Calculated properties

Pb3C2Ge (space group P3m1), (11-20) surface, 6.0 Å film by DFT (PBE) → surface energy γ -0.21 J m⁻²
monoclinic In3GaSb4 (space group Cm, #8), (010) surface, 6.9 Å thick film by DFT-LDA (remark: doubtful: it includes the strain energy of another functional's geometry) → surface energy γ 0.54 J m⁻²
monoclinic W3Ge2Si4 (space group C2/m, #12), (010) surface, 9.2 Å thick film by PW91 (remark: doubtful: it includes the strain energy of another functional's geometry) → surface energy γ 2.01 J m⁻²
tetragonal gallium antimonide (GaSb) (space group I-4m2, #119), (100) surface, 16.3 Å thick film by DFT (PBEsol) (remark: doubtful) → surface energy γ 0.48 J m⁻²
orthorhombic WMoN2 (space group Imm2, #44), (100) surface, 8.6 Å thick film by optB88-vdW (remark: doubtful: it includes the strain energy of another functional's geometry) → surface energy γ 2.18 J m⁻²
orthorhombic IrCoNiCu (space group Pmm2, #25), (110) surface, 6.4 Å thick film by DFT (PBE) → surface energy γ 1.88 J m⁻²
MgZn3S3Se (space group Cm), (010) surface, 7.8 Å film by PET-MAD-S 1.6 (machine-learned potential) → surface energy γ 0.47 J m⁻²
trigonal Zn4SSe2Te (space group P3m1, #156), (11-20) surface, 8.0 Å thick film by DFT-LDA (remark: doubtful: it includes the strain energy of another functional's geometry) → surface energy γ 0.43 J m⁻²